Formula, Symmetry, Theory, Magnitude of the valence-band spin splitting [meV], SOC-induced conduction-band spin splitting [meV]
Cs3Sr2Br4Cl3, Imm2, r2SCAN + SOC, 0.00, 0.00